{"formula": "hexagonal GaInO6Y2", "sg": "P-6m2", "xc": "BLYP", "directionally averaged hole effective mass (harmonic mean) [m₀]": 1.206}
{"formula": "tetragonal O6PbSnSr2", "sg": "P4/mmm", "case": "at 5 GPa", "xc": "HSE06", "calculated energy gap [eV]": 1.58}
{"formula": "Mo3SnTe8", "case": "sheet", "xc": "vdW-DF-C09", "remark": "doubtful", "work function [eV]": 4.63}
{"formula": "MnNi2", "sg": "P-3m1", "xc": "PBE", "mean atomic volume [Å3/atom]": 10.8}
{"formula": "Mg3CdF8", "sg": "Cmcm", "xc": "SevenNet-l3i5 (machine-learned potential)", "mean atomic volume [Å3/atom]": 12.5}
{"formula": "CdZnCl4", "case": "sheet, +1% biaxial strain in its plane", "xc": "HSE06@PBE", "calculated minimum direct band gap [eV]": 5.350}
{"formula": "rhombohedral Se2TeV2", "sg": "R3m", "xc": "rev-vdW-DF2", "formation energy from the elements [eV/atom]": -0.44}
{"formula": "tetragonal AgTi2", "sg": "I4/mmm", "xc": "r²SCAN", "mean atomic volume [Å3/atom]": 17.1}